crystal & system & method & interatomic distance of the newly created Si-C bond in the reaction product [Å] & interatomic distance of the newly created Cl-Si bond in the reaction product [Å] \\
\hline
stepped 4H-SiC(0001) surface with bilayer steps, H-terminated except at the reaction site & reaction SiCl3CH3(g) → SiCl2CH3* + Cl* (dissociative adsorption; SiCl2CH3 goes to the C atom and Cl to the Si atom) at an atom of a step's edge and the lower terrace's nearest (bare C and bare Si), surface supercell of 2.62 nm² & r²SCAN+rVV10 & 1.96 & 2.06 \\